r2SCAN meta-GGA run on Ru (space group Fm-3m), in hydrostatic tension (remark: run without spin, though a magnetic state lies lower at the highest stress) finished: energy change ΔE from the unstrained state at 0.8% average linear strain = 7.5 meV/atom, energy change ΔE from the unstrained state at 2% average linear strain = 46.0 meV/atom
r2SCAN meta-GGA run on O2 Ru1 (space group P42/mnm), rutile-type, [001] shear of (110) planes, otherwise stress-free (remark: run without spin, though a magnetic state lies lower at the highest stress) finished: stored elastic energy under 1.4% shear deformation = 0.8 meV/atom, stored elastic energy under 3.5% shear deformation = 4.9 meV/atom, stored elastic energy under 7% shear deformation = 19.6 meV/atom, stored elastic energy under 10.5% shear deformation = 44.0 meV/atom, stored elastic energy under 14% shear deformation = 78.0 meV/atom, stored elastic energy under 17.5% shear deformation = 121.4 meV/atom
r2SCAN meta-GGA run on Ga1 Sb1 (space group F-43m), one-dimensional strain normal to (111), laterally clamped finished: energy relative to the unstrained structure at 18% tensile strain = 216.8 meV/atom
r2SCAN meta-GGA run on Al2 Mg1 O4 (space group Fd-3m), spinel structure, shear on (111) along [1-10], other stresses relaxed finished: stored elastic energy under 21% shear deformation = 86.9 meV/atom, stored elastic energy under 24.5% shear deformation = 112.4 meV/atom
r2SCAN meta-GGA run on Mo (space group Im-3m), ordered alloy with Sb on 1 of 16 Mo sites, uncharged Mo15Sb ordered cell, symmetry Pm-3m, pulled along [100] under uniaxial stress finished: energy relative to the unstrained structure at 13.7% tensile strain = 204.3 meV/atom, energy relative to the unstrained structure at 15% tensile strain = 232.8 meV/atom, energy relative to the unstrained structure at 17.5% tensile strain = 284.4 meV/atom
r2SCAN meta-GGA run on In1 P1 (space group F-43m), ordered alloy with Mg on 1 of 8 In sites, In7MgP8 (F-43m), uncharged cell, pure shear stress on (111) along [11-2], other stresses zero finished: stored elastic energy under 21% shear deformation = 58.8 meV/atom, stored elastic energy under 24.5% shear deformation = 77.7 meV/atom, stored elastic energy under 28% shear deformation = 98.1 meV/atom, stored elastic energy under 31.5% shear deformation = 119.8 meV/atom, stored elastic energy under 35% shear deformation = 142.4 meV/atom, stored elastic energy under 36.8% shear deformation = 153.9 meV/atom
r2SCAN meta-GGA run on SiO2 (space group P41212), α-cristobalite structure, in shear on (010) along [100], other stresses relaxed (remark: past the first instability in r2SCAN) finished: stored elastic energy under 56% shear deformation = 389.7 meV/atom